Simulation summary

formula	case	functional	remark	result
Si(100)-(2×1) with two Cl atoms per dimer, one at each end	surface Si atom (bonded to Cl and 2 Si, and to C of the adsorbate; 1.8 Å below the adsorbate-free surface's top heavy atom) beside reacted EtCOOH (inserted into a surface Si-Si bond), coverage 0.85 per nm²	r²SCAN ΔSCF on r²SCAN+rVV10 geometries	other products may be lower	core-level Si 2p3/2 binding energy (from the vacuum level of the adsorbate-free surface, calibrated to one measured line) 105.87 eV; core-level Si 2p3/2 binding-energy shift (relative to the substrate's own line) 0.95 eV; initial-state part of the Si 2p3/2 shift (relative to the substrate's own line) 0.53 eV; final-state (screening) part of the Si 2p3/2 shift (relative to the substrate's own line) 0.42 eV
the gas-phase protolysis NiCl2 + N2H4 → Ni(NH2NH)Cl + HCl	-	collision-limit rate theory on r²SCAN-D4//ωB97X-D3(BJ)	the same calculation in ωB97M-V missed its lab check on rates; no saddle was found, and the real rate may be far lower; a ground state's spin is unsure; the pair may be trapped as a complex	log10 of an upper bound on the rate constant in cm³ molecule⁻¹ s⁻¹ (100 °C, high-pressure limit) -14.4; log10 of an upper bound on the rate constant in cm³ molecule⁻¹ s⁻¹ (200 °C, high-pressure limit) -13.1; log10 of an upper bound on the rate constant in cm³ molecule⁻¹ s⁻¹ (300 °C, high-pressure limit) -12.3; log10 of an upper bound on the rate constant in cm³ molecule⁻¹ s⁻¹ (400 °C, high-pressure limit) -11.7
gaseous TiF4(C2H4)	name: (ethylene)tetrafluorotitanium	r²SCAN-D4//ωB97X-D3(BJ)	not checked against measurements	vertical ionization energy 10.97 eV; adiabatic ionization energy (the cation is in loosely held pieces) 9.94 eV; vertical electron affinity 0.43 eV; adiabatic electron affinity (the anion is in loosely held pieces) 1.14 eV; anion vertical detachment energy (the anion is in loosely held pieces) 2.18 eV
ZrO2, polar orthorhombic Pca21 structure, O sublattice 3.12% vacant with no charge compensation	stress-free, Zr32O62 cell, uniform polarization reversal through the tetragonal structure	PBEsol	not checked against measurements	switching barrier 44.3 meV per formula unit; energy of the reversed state relative to the start, with the dopants left in place 0.2 meV per formula unit; spontaneous polarization (half the charge switched along c) 56.8 μC/cm²
AlN (aluminium nitride)	Sb substitutional on Al (Sb_Al), charge -2	r2SCAN	-	displacement of Sb from the lattice site 0.41 Å
amorphous oxide with a metal composition of In:Ga:Zn = 1:2:1	O atom (neighbours Ga at 1.90 Å (which has 4 O), Zn at 1.99 Å (4 O), In at 2.13 Å (6 O), In at 2.20 Å (6 O)), defect-free, quenched sample 4, 1 eV broadening, energy scale calibrated to ZnO's measured peak	LAK with a full core hole on r²SCAN geometries	such values missed their lab check; a learned potential made the glass	onset of the O K-edge absorption (where the cross-section reaches 0.25 Mb) 532.75 eV; centroid of the O K-edge absorption (over 528 to 548 eV) 538.58 eV; peak energy of the O K-edge absorption (1st of 2 peaks) 534.7 eV; peak energy of the O K-edge absorption (2nd of 2 peaks) 538.1 eV
oxygen vacancy (V_O) in the vicinity of the HfO2/Si(001) interface	3.2 Å into the amorphous HfO2 from interface 2, the lower (001) face of Si against HfO2, at a site bonded to 3 Hf	TASK	one site in one model; shallow levels aren't counted; a lower structure may be missing	stable charge with the Fermi level at the VBM of Si 2 e; stable charge with the Fermi level at the CBM of Si 1 e
a-Si3N4 surface bearing 4.3 NH2 groups and 4.3 NH groups per nm²	reaction N-H* + Ru(EtCp)2 → N-Ru(EtCp)* + EtCpH (Ru(EtCp)2 = bis(ethylcyclopentadienyl)ruthenium) at a full inhibitor layer of trichloro(propyl)silane (bound by Si(nPr)Cl3 + H* → SiC3H7Cl2* + HCl; 2.6 per nm²), less one molecule per cell,, 1.16 nm² cell, gas at 10 Pa	transition-state theory on ωB97M-V//r²SCAN+rVV10	not checked against measurements; its edge-sharing tetrahedra may be unusually reactive; one patch of a glass that a learned potential made; the slab has a lower form; with estimated vibrations	Arrhenius activation energy of the reaction from the adsorbed state (250 °C) 3.80 eV; log10 of the rate constant of the reaction from the adsorbed state in s⁻¹ (250 °C) -23.7; log10 of the reverse rate constant in s⁻¹ (250 °C) 5.2; log10 of the reaction probability per collision (250 °C) -34.5
pristine Mo(110)	reaction Mo(MeCp)(CO)2(NO) → O* + C8H7MoNO2* (Mo(MeCp)(CO)2(NO) = dicarbonyl(methylcyclopentadienyl)(nitrosyl)molybdenum) at a full inhibitor layer of butanethiol (bound by BuSH → C4H9S* + ½ H2; 5.9 per nm²), less one molecule per cell,, 1.54 nm² cell	rev-vdW-DF2//r²SCAN+rVV10	not checked against measurements; the inhibitors move aside, over an unknown barrier; the top may be a constrained point on the way into the layer	transition-state energy (relative to the separated reactants) 0.77 eV; shift of the transition-state energy by the inhibitor (inhibited less uninhibited surface, each at its best site) 6.92 eV
m-zirconium(IV) oxide	P substitutional on Zr (P_Zr)	HSE06	this method missed its lab check	highest stable charge 1 e; lowest stable charge -1 e
second transition state in the aqueous cleavage of the Si-O bond of Si(OH)-O at a corner of the cage Si4O6, whose other corners bear H (a cluster model of SiO2) by F⁻	3 further explicit waters, etchant at 1 mol/L, associative path; at this point: Si-O breaks	ωB97M-V/SMD//B3LYP-D4	-	Si-O Wiberg bond order (bond to the leaving group) 0.26; intrinsic atomic orbital charge on the central Si 1.93 e; intrinsic atomic orbital charge on the leaving O -1.02 e
a-InGaO (In:Ga = 1:2)	O atom (neighbours Ga at 1.84 Å (which has 4 O), Ga at 1.93 Å (4 O), Ga at 1.95 Å (4 O); 2.48 Å from the defect) at an O vacancy (charge +1; the missing O was bonded to 1 In and 2 Ga; nearest metals In at 1.9 Å, Ga at 1.9 Å, Ga at 2.3 Å, Ga at 3.1 Å and Ga at 3.7 Å)	r2SCAN	a learned potential made the glass; this form is never the stable one in HSE06	net s spin on the atom (in its PAW sphere) 0.009 electrons; net p spin on the atom (in its PAW sphere) 0.042 electrons
a-In2O3	O atom (neighbours In at 2.20 Å (which has 5 O), In at 2.21 Å (4 O), In at 2.24 Å (5 O), In at 2.27 Å (5 O); 2.66 Å from the defect) at an O vacancy (charge +1; the missing O was bonded to 4 In; nearest metals In at 2.0 Å, In at 2.3 Å, In at 2.4 Å, In at 2.8 Å and In at 4.0 Å)	HSE06 on r²SCAN geometries	not checked against measurements; a learned potential made the glass; it may ionize in a larger cell; this form is never the stable one in HSE06	isotropic ¹⁷O hyperfine coupling -77.1 MHz; principal ¹⁷O hyperfine value (smallest in size) -67.6 MHz; principal ¹⁷O hyperfine value (middle in size) -67.9 MHz; principal ¹⁷O hyperfine value (largest in size) -96.0 MHz
elementary step Ru(CO)3* + * → Ru(CO)2* + CO* on Ru(0001)	-	r²SCAN+rVV10//rev-vdW-DF2	the same calculation in rev-vdW-DF2 missed its lab check; only an estimate, as no saddle converged	activation barrier from the adsorbed reactant 0.24 eV
P in place of one Al atom in the top plane of the Al-terminated RuAl(100) surface	-	RPBE on rescaled rev-vdW-DF2 geometries	the same calculation in rev-vdW-DF2 missed its lab check on pure metals	substitution energy (P taken from gaseous PH3 minus 3/2 H2, Al returned to solid Al) 0.04 eV; segregation energy (from the like site 5.8 Å deep, negative if this site is favored) -0.05 eV
amorphous SiO2 with 4.1 OH per nm²	reaction O-H* + Ir(acac)3 → O-Ir(acac)2* + Hacac (Ir(acac)3 = tris(acetylacetonato)iridium) at a full inhibitor layer of (dimethylamino)trimethylsilane (bound by SiMe3(NMe2) + H* → SiC3H9* + C2H7N; 2.8 per nm²), 1.45 nm² cell, gas at 10 Pa	transition-state theory on optB88-vdW//r²SCAN+rVV10	not checked against measurements; from a constrained structure, not a true saddle; one patch of a glass that a learned potential made; the slab has a lower form; with estimated vibrations	log10 of the reaction probability per collision (250 °C) -43.4